HfO2 in the tetragonal P42/nmc phase with 6.25% silicon substitution on the cation sublattice, on a (001) polar-phase template at +3% epitaxial strain, in its own energetically favored orientation, one Hf30Si2O64 quasirandom configuration / r2SCAN+rVV10 (remark: not checked against measurements; the tetragonal cell is distorted, and is tetragonal only on average) / shortest pseudocubic lattice parameter 4.978 Å / intermediate pseudo-cubic cell parameter 5.137 Å / long-axis lattice parameter of the pseudocubic cell 5.428 Å
surface reaction Mo(NH)Cl(ads) → Mo(HCl)N(ads) on Mo/N-terminated β-Mo2N(001) / rev-vdW-DF2 (remark: a lower path, on which other bonds change too, may exist; a much lower path may exist) / TS N···H distance (bond cleavage) 4.37 Å / Cl–H distance in the transition state, forming bond 1.31 Å / magnitude of the TS imaginary frequency with the slab atoms held fixed 27 cm^-1 / Bader charge on the adsorbate in the transition state (net) -0.45 e / change in forward activation energy on including zero-point energy -0.12 eV
an extra Cd atom in organosilicate glass (SiCOH) with two methyl groups to three Si, mean over cells' lowest sites / r²SCAN (remark: not checked against measurements; the glass is a bond-switching model) / (2+/+) level relative to the valence band maximum 1.70 eV / (+/0) level relative to the valence band maximum 2.11 eV
*BHCl2 → *BHCl + *Cl over Rh(111) / r2SCAN+rVV10//rev-vdW-DF2 (remark: the same calculation in rev-vdW-DF2 missed its lab check; the slab's lower magnetic state isn't used; further bonds break past the saddle) / forward barrier Ea,fwd, referenced to the adsorbed reactant 0.10 eV / apparent activation barrier, referenced to the gas-phase reactant -2.08 eV
amorphous phase of In-Ga-Zn-O with 2:1:3 cation stoichiometry, In atom (bonded to 6 O; 3.78 Å from the defect) at interstitial H (charge +1; as a hydroxyl; nearest metals Ga at 2.4 Å, In at 2.6 Å, In at 2.7 Å, In at 2.8 Å and In at 3.1 Å) / HSE06 on r2SCAN geometries (remark: such values missed their lab check, which had only other elements; a learned potential made the glass) / ¹¹⁵In quadrupole coupling C_Q (eQV_zz/h) -234 MHz
tetragonal SrTiO3 (I4/mcm), vacancy of O next to a vacancy of Sr, charge +1, spin 1/2, on the O site with 4 Sr and 2 Ti at a mean 2.49 Å, about C1 symmetry, nucleus: O with 2 Ti at 1.93 to 2.30 Å and 3 Sr at 2.58 to 2.94 Å, with the most spin, mean of 2 alike / r2SCAN on HSE06 geometries (remark: this charge is never the stable one; some of the distortion may be the host's own; in a test radical the isotropic part was over 25% off the all-electron value) / ¹⁷O Fermi contact term -66.0 MHz / uniaxial hyperfine constant b of the oxygen-17 nucleus (A∥ = a + 2b) -69.4 MHz
Ni2Y (Fd-3m), cell and coordinates from the r²SCAN meta-GGA / PBEsol / resistivity–mean free path product, constant-λ approximation 22.2 ×10⁻¹⁶ Ω m²
amorphous In-Ga-Zn oxide (In:Ga:Zn = 1:1:2), O atom (neighbours Ga at 1.84 Å (which has 4 O), Zn at 2.01 Å (3 O), Zn at 2.10 Å (4 O), In at 2.21 Å (6 O); 3.74 Å from the defect) at an O vacancy (charge +2; the missing O was bonded to 3 In and 1 Zn; nearest metals In at 2.1 Å, In at 2.2 Å, Zn at 2.4 Å, In at 2.8 Å and Zn at 3.5 Å), 1 eV broadening, energy scale calibrated to ZnO's measured peak / r2SCAN with half a core hole (remark: such values missed their lab check; a learned potential made the glass; includes a lasting rearrangement of the glass) / O K-edge absorption onset at a cross section of 0.25 Mb 532.20 eV / O K-edge XAS centroid (528–548 eV) 538.88 eV / O K-edge NEXAFS peak position (1st of 3) 536.6 eV / energy of the 2nd of 3 peaks in the O K-edge XANES 538.9 eV / energy of the 3rd of 3 absorption maxima at the oxygen K edge 542.9 eV
adsorbed layer of CN on Si-terminated NbSi2(10-12), surface cell area 1.53 nm² / r2SCAN+rVV10//rev-vdW-DF2 (remark: not checked against measurements; lies above a mixture of thinner and denser layers in rev-vdW-DF2) / average formation energy ΔE_form per adsorbed species at 7.8 adsorbates/nm², with gaseous CH4, NH3 and H2 as references 2.67 eV
SnI + Br⁻ channel of DEA to gaseous SnBrI / ωB97M-V//ωB97X-D3(BJ) (remark: not checked against measurements) / thermochemical threshold Eth(0 K) -0.05 eV
In-Ga-O in the amorphous phase (In:Ga at. ratio 3:1), O atom (bonded to 4 In; 3.48 Å from the defect) at an O vacancy (charge +2; the missing O was bonded to 2 In and 2 Ga; nearest metals In at 2.2 Å, Ga at 2.4 Å, In at 2.5 Å, Ga at 2.6 Å and Ga at 3.4 Å) / r²SCAN (remark: not checked against measurements; a learned potential made the glass; includes a lasting rearrangement of the glass; without the cell's charged background, about 0.2 eV higher per unit of positive charge; with the core hole its sign may differ) / initial-state O 1s core-level binding energy shift relative to the O average in the defect-free film 0.14 eV / O 1s BE shift (initial state only, same atom, defective minus pristine) 0.03 eV
Te⁻ + Br channel of DEA to gaseous TeBr / CCSD(T)//ωB97X-D3(BJ) (remark: not checked against measurements) / thermochemical threshold Eth(0 K) 0.26 eV